* the aqueous cleavage of the Si-H bond of Si(GeH3)(OH)2-H (a cluster model of SiGe) by OH⁻, 3 further explicit waters, etchant at 1 mol/L, associative path: ωB97M-V/SMD//B3LYP-D4 (remark: this method missed its lab check) electronic energy of the reactant complex relative to the isolated reactants -87.1 kJ mol⁻¹, relative electronic energy of TS1 (Si–O bond forming, separated reactants = 0) -38.0 kJ mol⁻¹, adduct-intermediate electronic energy measured from the reactants at infinite separation -74.8 kJ mol⁻¹, ΔEel(TS2, Si–H cleavage + H transfer) vs. separated reactants -30.7 kJ mol⁻¹, electronic energy of the exit-channel complex relative to the separated-reactant asymptote -144.0 kJ mol⁻¹
* aqueous-phase Si–Ge bond scission by HF2⁻ in the Si(OSiH3)2(GeH3)-GeH3 model cluster for SiGe under native oxide, 1 M etchant, 3 more waters treated explicitly, associative channel: ωB97M-V/SMD//B3LYP-D4 (remark: this method missed its lab check) electronic energy of the reactant complex relative to the isolated reactants -29.3 kJ mol⁻¹, relative electronic energy of TS1 (Si–F bond forming, separated reactants = 0) -22.0 kJ mol⁻¹, electronic energy change from the separated reactants to the first intermediate (adduct) -41.8 kJ mol⁻¹, relative electronic energy of TS2 (Si-Ge scission, separated reactants as zero) -23.3 kJ mol⁻¹, E_elec rel. to isolated reactants (2nd intermediate, bond broken, new group on centre) -43.9 kJ mol⁻¹, electronic energy change from the separated reactants to transition state 3 (hydrogen transfer) -10.9 kJ mol⁻¹
* the aqueous cleavage of the Si-O bond of Si-OH at a corner of the cage Si4O6, whose other corners bear H (a cluster model of SiO2) by HF2⁻, 3 further explicit waters, etchant at 1 mol/L, associative path: ωB97M-V/SMD//B3LYP-D4 (remark: this method missed its lab check) electronic energy of the reactant complex relative to the isolated reactants -50.5 kJ mol⁻¹, electronic energy of the first transition state (Si–F bond formation with hydrogen transfer) with respect to the isolated reactants -26.9 kJ mol⁻¹, electronic energy change from the separated reactants to the first intermediate (adduct) -64.8 kJ mol⁻¹, electronic energy of the second transition state relative to the separated reactants (Si-O forms and H transfer) -39.8 kJ/mol, ΔE_elec of INT2 (adduct) vs. separated reactants -64.6 kJ mol⁻¹, TS3 electronic energy referenced to the free reactants (Si-O bond-breaking and H-transfer step) -39.7 kJ mol⁻¹
* Si–Si bond-breaking reaction between OH⁻ and Si(SiH3)(SnH3)(OH)-SiH3, a cluster model for SiGeSn, in water, 1 M etchant, 3 more waters treated explicitly, associative channel: ωB97M-V/SMD//B3LYP-D4 (remark: this method missed its lab check) electronic energy of the reactant complex relative to the isolated reactants -81.9 kJ mol⁻¹, electronic energy of the first transition state (Si–O bond formation with hydrogen transfer) with respect to the isolated reactants -31.7 kJ mol⁻¹, electronic energy change from the separated reactants to the first intermediate (adduct) -51.6 kJ mol⁻¹, ΔEel(TS2, Si–Si cleavage) vs. separated reactants -55.0 kJ mol⁻¹, E_elec rel. to isolated reactants (2nd intermediate, bond broken, new group on centre) -64.8 kJ mol⁻¹, electronic energy change from the separated reactants to transition state 3 (hydrogen transfer) -52.2 kJ mol⁻¹
* the aqueous cleavage of the Si-N bond of SiF3-N(SiH3)2 (a cluster model of silicon nitride) by NH2OH (by its O), 3 further explicit waters, etchant at 1 mol/L, associative path: ωB97M-V/SMD//B3LYP-D4 (remark: this method missed its lab check) electronic energy of the reactant complex relative to the isolated reactants -31.8 kJ mol⁻¹, electronic energy of the first transition state (Si–O bond formation with hydrogen transfer) with respect to the isolated reactants -19.6 kJ mol⁻¹, electronic energy change from the separated reactants to the first intermediate (adduct) -97.7 kJ mol⁻¹, electronic energy ΔE of the second TS (transfer of 2 H) measured from the separated reactants -27.6 kJ mol⁻¹, ΔE_elec of INT2 (adduct) vs. separated reactants -59.4 kJ mol⁻¹, ΔEel(TS3, Si–O formation) vs. separated reactants -46.6 kJ mol⁻¹
* Ge-H bond breaking on germanium with H2O as the attacking species (GeH2(GeH3)-H cluster, aq.), direct pathway with no adduct intermediate, in pure water, 3 extra water molecules treated explicitly: ωB97M-V/SMD//B3LYP-D4 (remark: this method missed its lab check) electronic energy of the reactant complex relative to the isolated reactants -18.7 kJ mol⁻¹, electronic energy of the transition state relative to the separated reactants (Ge-O forms, Ge-H breaks and 4 H transfers) 151.5 kJ/mol, electronic energy of the exit-channel complex relative to the separated-reactant asymptote -0.8 kJ mol⁻¹
* Si(CH3)2F–OSiH3 + HF (aqueous Si–O cleavage, low-k organosilicate cluster model), 1 M etchant, 3 more waters treated explicitly, associative channel: ωB97M-V/SMD//B3LYP-D4 (remark: this method missed its lab check) electronic energy of the reactant complex relative to the isolated reactants -21.0 kJ mol⁻¹, electronic energy change from the isolated reactants to the first TS (silicon–fluorine bond formation and 2 hydrogen transfers) 8.7 kJ mol⁻¹, adduct-intermediate electronic energy measured from the reactants at infinite separation 2.9 kJ mol⁻¹, E_elec(TS2, Si–O breaking and H transfer) − E_elec(separated reactants) 17.6 kJ mol⁻¹, electronic energy of the exit-channel complex relative to the separated-reactant asymptote -29.8 kJ mol⁻¹
* H3O⁺-assisted hydrolysis of the Zr–N bond of ZrF3-NHZr(OH)3 (a model cluster for the oxidized zirconium nitride surface) in water, explicit solvation by 3 extra waters, 1 molar etchant, hydrolytic mechanism: ωB97M-V/SMD//B3LYP-D4 (remark: this method missed its lab check; includes the metal's uptake of water; the metal may hold too few waters; forms with a further bridge, which can be much lower, were left out) electronic energy of the reactant complex relative to the isolated reactants -255.3 kJ mol⁻¹, electronic activation energy ΔE‡ for breaking the Zr–N bond, referenced to infinitely separated reactants -205.2 kJ mol⁻¹, electronic energy of the exit-channel complex relative to the separated-reactant asymptote -315.9 kJ mol⁻¹
* the aqueous cleavage of the Hf-O bond of Hf(OH)2F-OHf(OH)3 (a cluster model of HfO2) by OH⁻, 3 further explicit waters, etchant at 1 mol/L, hydrolysis: ωB97M-V/SMD//B3LYP-D4 (remark: this method missed its lab check; includes the metal's uptake of water; the metal may hold too few waters; forms with a further bridge, which can be much lower, were left out) electronic energy of the reactant complex relative to the isolated reactants -242.0 kJ mol⁻¹, electronic activation energy ΔE‡ for breaking the Hf–O bond, referenced to infinitely separated reactants -188.4 kJ mol⁻¹, electronic energy of the exit-channel complex relative to the separated-reactant asymptote -188.7 kJ mol⁻¹
* wet-etch reaction in which HF in water breaks the Si-Si bond of silicon modeled as a Si(SiH3)(OH)2-SiH3 cluster, 1 M etchant, 3 more waters treated explicitly, associative channel: ωB97M-V/SMD//B3LYP-D4 (remark: this method missed its lab check) electronic energy of the reactant complex relative to the isolated reactants -34.8 kJ mol⁻¹, electronic energy change from the isolated reactants to the first TS (silicon–fluorine bond formation and 2 hydrogen transfers) -1.1 kJ mol⁻¹, adduct-intermediate electronic energy measured from the reactants at infinite separation -21.1 kJ mol⁻¹, electronic energy of the second transition state relative to the separated reactants (Si-Si breaks and 2 H transfers) 9.1 kJ/mol, electronic energy of the exit-channel complex relative to the separated-reactant asymptote -163.8 kJ mol⁻¹
* the aqueous cleavage of the Si-O bond of Si(CH3)2-O in the ring Si(CH3)2O(SiH2O)2 (a cluster model of a low-k organosilicate) by OH⁻, 3 further explicit waters, etchant at 1 mol/L, associative path: ωB97M-V/SMD//B3LYP-D4 (remark: this method missed its lab check) electronic energy of the reactant complex relative to the isolated reactants -26.6 kJ mol⁻¹, relative electronic energy of TS1 (Si–O bond forming, separated reactants = 0) -3.8 kJ mol⁻¹, adduct-intermediate electronic energy measured from the reactants at infinite separation -31.4 kJ mol⁻¹, relative electronic energy of TS2 (Si-O scission, separated reactants as zero) -30.1 kJ mol⁻¹, electronic energy of the exit-channel complex relative to the separated-reactant asymptote -87.1 kJ mol⁻¹
* Ge-Si bond oxidation by HO2⁻(aq) (Ge(OSiH3)2(SiH3)-SiH3 cluster, model for SiGe under native oxide), microsolvated by 3 additional H2O, c(etchant) = 1 mol/L, oxidation in multiple steps: ωB97M-V/SMD//B3LYP-D4 (remark: this method missed its lab check) electronic energy of the reactant complex relative to the isolated reactants -45.4 kJ mol⁻¹, relative electronic energy of TS1 (Si–O bond forming, separated reactants = 0) -44.6 kJ mol⁻¹, electronic energy of the first intermediate relative to the separated reactants (with the bond whole) -82.3 kJ/mol, electronic energy of the second intermediate relative to the separated reactants (with the bond broken and nothing in its place) -100.2 kJ/mol, electronic energy of the third transition state relative to the separated reactants (Ge-O forms, O-O breaks and H transfer) -60.0 kJ/mol, electronic energy of the exit-channel complex relative to the separated-reactant asymptote -542.8 kJ mol⁻¹
* wet-etch reaction in which H3PO4 in water breaks the Si-Si bond of silicon modeled as a SiH(SiH3)2-SiH3 cluster, extra explicit H2O: 3, etchant: 1 mol/L, pathway: direct, no adduct: ωB97M-V/SMD//B3LYP-D4 (remark: this method missed its lab check) electronic energy of the reactant complex relative to the isolated reactants -28.8 kJ mol⁻¹, electronic energy of the transition state relative to the separated reactants (Si-O forms, Si-Si breaks and 2 H transfers) 88.4 kJ/mol, electronic energy of the exit-channel complex relative to the separated-reactant asymptote -84.2 kJ mol⁻¹
* aqueous oxidation of the Si-Si bond of SiH2-SiH2 in the ring SiH2(SiH2)3 (a cluster model of amorphous silicon) by HO2⁻, microsolvated by 3 additional H2O, c(etchant) = 1 mol/L, oxidation in multiple steps: ωB97M-V/SMD//B3LYP-D4 (remark: this method missed its lab check) electronic energy of the reactant complex relative to the isolated reactants -39.0 kJ mol⁻¹, relative electronic energy of TS1 (Si–O bond forming, separated reactants = 0) -36.3 kJ mol⁻¹, electronic energy of the first intermediate relative to the separated reactants (with the bond whole) -51.7 kJ/mol, ΔEel(TS2, Si–Si cleavage) vs. separated reactants -43.5 kJ mol⁻¹, electronic energy of the second intermediate relative to the separated reactants (with the bond broken and nothing in its place) -69.8 kJ/mol, electronic energy of the third transition state relative to the separated reactants (Si-O forms and O-O breaks) -19.6 kJ/mol
* the aqueous cleavage of the Ge-O bond of Ge(OH)3-OGe(OH)3 (a cluster model of GeO2) by OH⁻, 3 further explicit waters, etchant at 1 mol/L, associative path: ωB97M-V/SMD//B3LYP-D4 (remark: this method missed its lab check) electronic energy of the reactant complex relative to the isolated reactants -114.3 kJ mol⁻¹, electronic energy of the first transition state (Ge–O bond formation with hydrogen transfer) with respect to the isolated reactants -94.9 kJ mol⁻¹, adduct-intermediate electronic energy measured from the reactants at infinite separation -123.7 kJ mol⁻¹, relative electronic energy of TS2 (Ge-O scission, separated reactants as zero) -95.1 kJ mol⁻¹, electronic energy of the exit-channel complex relative to the separated-reactant asymptote -105.3 kJ mol⁻¹
* the aqueous cleavage of the Si-Si bond of Si(AsH2)(SiH3)(OH)-SiH3 (a cluster model of silicon with arsenic) by OH⁻, 3 further explicit waters, etchant at 1 mol/L, associative path: ωB97M-V/SMD//B3LYP-D4 (remark: this method missed its lab check) electronic energy of the reactant complex relative to the isolated reactants -80.1 kJ mol⁻¹, relative electronic energy of TS1 (Si–O bond forming, separated reactants = 0) -36.6 kJ mol⁻¹, electronic energy change from the separated reactants to the first intermediate (adduct) -75.4 kJ mol⁻¹, ΔEel(TS2, Si–Si cleavage) vs. separated reactants -52.6 kJ mol⁻¹, E_elec rel. to isolated reactants (2nd intermediate, bond broken, new group on centre) -67.8 kJ mol⁻¹, electronic energy change from the separated reactants to transition state 3 (hydrogen transfer) -56.0 kJ mol⁻¹
* splitting of the Hf–N bond of Hf(OH)3-NH2 (a molecular model of the oxidised surface of hafnium nitride) on reaction with HF in water, 3 additional explicit water molecules, 1 M etchant, pathway in which the metal first binds the incoming group: ωB97M-V/SMD//B3LYP-D4 (remark: this method missed its lab check; includes the metal's uptake of water; the metal may hold too few waters) electronic energy of the reactant complex relative to the isolated reactants -193.1 kJ mol⁻¹, relative electronic energy of TS1 (Hf–F bond forming, separated reactants = 0) -164.7 kJ mol⁻¹, relative electronic energy of the intermediate with the bond uncleaved and a new ligand other than water at the metal center (separated reactants = 0) -227.7 kJ mol⁻¹, relative electronic energy of TS2 (Hf-N scission, separated reactants as zero) -171.8 kJ mol⁻¹, electronic energy of the exit-channel complex relative to the separated-reactant asymptote -222.7 kJ mol⁻¹
* aqueous cleavage of the Si-O bond of Si(OH)-O at a bridgehead of the cage Si(OSiH2O)3SiH (a cluster model of SiO2) by HF with H3O⁺, 3 more waters included explicitly, 1 mol dm⁻³ etchant with its components already associated, proceeds associatively: ωB97M-V/SMD//B3LYP-D4 (remark: this method missed its lab check) electronic energy of the reactant complex relative to the isolated reactants -33.9 kJ mol⁻¹, electronic energy of the first transition state (Si–F bond formation with hydrogen transfer) with respect to the isolated reactants -11.4 kJ mol⁻¹, adduct-intermediate electronic energy measured from the reactants at infinite separation -28.1 kJ mol⁻¹, E_elec(TS2, Si–O breaking and H transfer) − E_elec(separated reactants) -26.9 kJ mol⁻¹, electronic energy of the exit-channel complex relative to the separated-reactant asymptote -60.5 kJ mol⁻¹
* Si–C cleavage reaction Si(OSiH3)3–CH3 + OH⁻ + N(CH3)4⁺ in water (cluster model of low-κ OSG), 3 more waters included explicitly, 1 mol dm⁻³ etchant with its components already associated, proceeds associatively: ωB97M-V/SMD//B3LYP-D4 (remark: this method missed its lab check) electronic energy of the reactant complex relative to the isolated reactants -36.3 kJ mol⁻¹, relative electronic energy of TS1 (Si–O bond forming, separated reactants = 0) -24.0 kJ mol⁻¹, adduct-intermediate electronic energy measured from the reactants at infinite separation -70.3 kJ mol⁻¹, E_elec(TS2, Si–C breaking and H transfer) − E_elec(separated reactants) 58.5 kJ mol⁻¹, electronic energy of the exit-channel complex relative to the separated-reactant asymptote -168.9 kJ mol⁻¹
* the aqueous cleavage of the Sn-O bond of Sn(OH)3-OIn(OH)2(H2O) (a cluster model of an oxide of In, Ga, Zn or Sn, such as IGZO or ITO) by OH⁻, 3 further explicit waters, etchant at 1 mol/L, hydrolysis: ωB97M-V/SMD//B3LYP-D4 (remark: this method missed its lab check; includes the metal's uptake of water; the metal may hold too few waters; forms with a further bridge, which can be much lower, were left out) electronic energy of the reactant complex relative to the isolated reactants -218.2 kJ mol⁻¹, electronic activation energy ΔE‡ for breaking the Sn–O bond, referenced to infinitely separated reactants -172.9 kJ mol⁻¹, electronic energy of the exit-channel complex relative to the separated-reactant asymptote -179.8 kJ mol⁻¹
* aqueous cleavage of the Si-N bond of Si(OH)3-NHSiH3 (a cluster model of silicon nitride) by H2O2 (keeping its O-O bond), 1 M etchant, 3 more waters treated explicitly, associative channel: ωB97M-V/SMD//B3LYP-D4 (remark: this method missed its lab check) electronic energy of the reactant complex relative to the isolated reactants -43.4 kJ mol⁻¹, electronic energy of the first transition state (Si–O bond formation with hydrogen transfer) with respect to the isolated reactants 16.0 kJ mol⁻¹, electronic energy change from the separated reactants to the first intermediate (adduct) 15.0 kJ mol⁻¹, electronic energy change from the isolated reactants to transition state 2 (hydrogen transfer) 15.5 kJ mol⁻¹, ΔE_elec of INT2 (adduct) vs. separated reactants -49.3 kJ mol⁻¹, electronic energy of TS3 (Si-N bond cleavage) relative to the separated reactants -23.8 kJ mol⁻¹
* reaction of SiF3-N(SiH3)2 (SiN cluster model) with liquid water to break the Si-N bond, 3 additional explicit water molecules, pure water, associative mechanism: ωB97M-V/SMD//B3LYP-D4 (remark: this method missed its lab check) electronic energy of the reactant complex relative to the isolated reactants -21.9 kJ mol⁻¹, electronic energy change from the separated reactants to the first intermediate (adduct) -55.4 kJ mol⁻¹, electronic energy change from the isolated reactants to transition state 2 (hydrogen transfer) -24.9 kJ mol⁻¹, ΔE_elec of INT2 (adduct) vs. separated reactants -51.5 kJ mol⁻¹, electronic energy of TS3 (Si-N bond cleavage) relative to the separated reactants -46.4 kJ mol⁻¹, electronic energy of the exit-channel complex relative to the separated-reactant asymptote -79.7 kJ mol⁻¹
* aqueous cleavage of the Si-O bond of Si(OH)2(O⁻)-OSiH3 (a cluster model of SiO2 in an alkali) by acid hydrolysis with H3O⁺, 1 M etchant, 3 more waters treated explicitly, associative channel: ωB97M-V/SMD//B3LYP-D4 (remark: this method missed its lab check) electronic energy of the reactant complex relative to the isolated reactants -134.7 kJ mol⁻¹, relative electronic energy of TS1 (Si–O bond forming, separated reactants = 0) -95.4 kJ mol⁻¹, electronic energy change from the separated reactants to the first intermediate (adduct) -98.3 kJ mol⁻¹, electronic energy ΔE of the second TS (transfer of 2 H) measured from the separated reactants -68.3 kJ mol⁻¹, ΔE_elec of INT2 (adduct) vs. separated reactants -75.0 kJ mol⁻¹, TS3 electronic energy referenced to the free reactants (Si-O bond-breaking and H-transfer step) -67.5 kJ mol⁻¹
* the aqueous cleavage of the Si-O bond of Si(OH)F2-OSiH3 (a cluster model of SiO2) by water (helped by NH4⁺), 3 further explicit waters, etchant at 1 mol/L, associative path: ωB97M-V/SMD//B3LYP-D4 (remark: this method missed its lab check) electronic energy of the reactant complex relative to the isolated reactants -41.7 kJ mol⁻¹, relative electronic energy of TS1 (Si–O bond forming, separated reactants = 0) -30.8 kJ mol⁻¹, electronic energy change from the separated reactants to the first intermediate (adduct) -41.0 kJ mol⁻¹, electronic energy change from the isolated reactants to transition state 2 (hydrogen transfer) -28.7 kJ mol⁻¹, ΔE_elec of INT2 (adduct) vs. separated reactants -41.8 kJ mol⁻¹, electronic energy change from the separated reactants to transition state 3 (hydrogen transfer) -17.6 kJ mol⁻¹
* rupture of the Si–N linkage upon HF2⁻ attack on Si(NH2)2F–NHSiH3 (a molecular model of silicon nitride) in aqueous media, no further explicit waters, etchant at 1 mol/L, associative path: ωB97M-V/SMD//B3LYP-D4 (remark: this method missed its lab check; with so few waters the separated reactants lie too high, so the etchant seems too reactive) electronic energy of the reactant complex relative to the isolated reactants -22.9 kJ mol⁻¹, relative electronic energy of TS1 (Si–F bond forming, separated reactants = 0) -14.2 kJ mol⁻¹, electronic energy change from the separated reactants to the first intermediate (adduct) -44.9 kJ mol⁻¹, electronic energy change from the isolated reactants to transition state 2 (hydrogen transfer) -12.5 kJ mol⁻¹, ΔE_elec of INT2 (adduct) vs. separated reactants -39.1 kJ mol⁻¹, electronic energy of TS3 (Si-N bond cleavage) relative to the separated reactants -20.6 kJ mol⁻¹
* reaction GeH(GeH3)(OH)-GeH3 + HF2⁻ (Ge-Ge cleavage, aqueous, Ge cluster model), extra explicit H2O: 3, etchant: 1 mol/L, pathway: direct, no adduct: ωB97M-V/SMD//B3LYP-D4 (remark: this method missed its lab check) electronic energy of the reactant complex relative to the isolated reactants -42.4 kJ mol⁻¹, electronic energy of the first transition state relative to the separated reactants (Ge-F forms and Ge-Ge breaks) 55.6 kJ/mol, Eel(INT, bond broken, new group on the center) − Eel(separated reactants) 57.0 kJ mol⁻¹, electronic energy ΔE of the second TS (transfer of 2 H) measured from the separated reactants 76.3 kJ mol⁻¹, electronic energy of the exit-channel complex relative to the separated-reactant asymptote -53.7 kJ mol⁻¹
* H3PO4-mediated Si–N bond cleavage in the Si(NH2)2F-NHSiH3 cluster model of SiN_x in water, 1 M etchant, 2 more waters treated explicitly, associative channel: ωB97M-V/SMD//B3LYP-D4 (remark: this method missed its lab check) electronic energy of the reactant complex relative to the isolated reactants -59.5 kJ mol⁻¹, relative electronic energy of TS1 (Si–O bond forming, separated reactants = 0) -56.3 kJ mol⁻¹, electronic energy change from the separated reactants to the first intermediate (adduct) -119.9 kJ mol⁻¹, electronic energy ΔE of the second TS (transfer of 2 H) measured from the separated reactants -93.1 kJ mol⁻¹, ΔE_elec of INT2 (adduct) vs. separated reactants -143.5 kJ mol⁻¹, ΔEel(TS3, Si–O formation) vs. separated reactants -117.8 kJ mol⁻¹
* Ga-Sb bond oxidation in an aqueous medium with H2O2 as the oxidizing agent (GaSb represented by a Ga(OH)2(H2O)-SbH2 cluster), microsolvated by 3 additional H2O, c(etchant) = 1 mol/L, oxidation in multiple steps: ωB97M-V/SMD//B3LYP-D4 (remark: this method missed its lab check; includes the metal's uptake of water; the metal may hold too few waters) electronic energy of the reactant complex relative to the isolated reactants -66.9 kJ mol⁻¹, electronic energy of the first transition state (Ga–O bond formation with hydrogen transfer) with respect to the isolated reactants -2.6 kJ mol⁻¹, relative electronic energy of the intermediate with the bond uncleaved and a new ligand other than water at the metal center (separated reactants = 0) -63.1 kJ mol⁻¹, electronic energy of the exit-channel complex relative to the separated-reactant asymptote -407.6 kJ mol⁻¹
* the aqueous cleavage of the Ga-P bond of Ga(OH)2(H2O)-PH2 (a cluster model of GaP) by water, 3 further explicit waters, in pure water, hydrolysis: ωB97M-V/SMD//B3LYP-D4 (remark: this method missed its lab check; includes the metal's uptake of water; the metal may hold too few waters) electronic energy of the reactant complex relative to the isolated reactants -62.6 kJ mol⁻¹, electronic energy of the first transition state relative to the separated reactants (H transfer) 20.5 kJ/mol, electronic energy of the intermediate relative to the separated reactants (with the bond whole and no new group other than water on the metal) -39.8 kJ/mol, relative electronic energy of TS2 (Ga-P scission, separated reactants as zero) -40.0 kJ mol⁻¹, electronic energy of the exit-channel complex relative to the separated-reactant asymptote -49.2 kJ mol⁻¹
* H3PO4-mediated Si–N bond cleavage in the Si(NH2)2F-N(SiH3)2 cluster model of SiN_x in water, 1 M etchant, 3 more waters treated explicitly, associative channel: ωB97M-V/SMD//B3LYP-D4 (remark: this method missed its lab check) electronic energy of the reactant complex relative to the isolated reactants -60.5 kJ mol⁻¹, relative electronic energy of TS1 (Si–O bond forming, separated reactants = 0) -58.7 kJ mol⁻¹, electronic energy change from the separated reactants to the first intermediate (adduct) -103.2 kJ mol⁻¹, electronic energy ΔE of the second TS (transfer of 2 H) measured from the separated reactants -80.6 kJ mol⁻¹, ΔE_elec of INT2 (adduct) vs. separated reactants -126.2 kJ mol⁻¹, ΔEel(TS3, Si–O formation) vs. separated reactants -125.3 kJ mol⁻¹
* H2F3⁻-mediated cleavage of the Si-O bond of Si(OH)3-OH in water, 1 M etchant, 3 more waters treated explicitly, associative channel: ωB97M-V/SMD//B3LYP-D4 (remark: this method missed its lab check) electronic energy of the reactant complex relative to the isolated reactants -53.2 kJ mol⁻¹, electronic energy of the first transition state (Si–F bond formation with hydrogen transfer) with respect to the isolated reactants -10.4 kJ mol⁻¹, adduct-intermediate electronic energy measured from the reactants at infinite separation -64.4 kJ mol⁻¹, relative electronic energy of TS2 (Si-O scission, separated reactants as zero) -50.2 kJ mol⁻¹, electronic energy of the exit-channel complex relative to the separated-reactant asymptote -80.0 kJ mol⁻¹
* water attack on Ge(SiH3)(OH)2–H (molecular model of SiGe) with Ge–H bond scission in the aqueous phase, 3 additional explicit water molecules, pure water, associative mechanism: ωB97M-V/SMD//B3LYP-D4 (remark: this method missed its lab check) electronic energy of the reactant complex relative to the isolated reactants -37.7 kJ mol⁻¹, electronic energy change from the isolated reactants to the first TS (germanium–oxygen bond formation and 2 hydrogen transfers) 45.6 kJ mol⁻¹, adduct-intermediate electronic energy measured from the reactants at infinite separation 40.9 kJ mol⁻¹, ΔEel(TS2, Ge–H cleavage + H transfer) vs. separated reactants 101.6 kJ mol⁻¹, electronic energy of the exit-channel complex relative to the separated-reactant asymptote -30.9 kJ mol⁻¹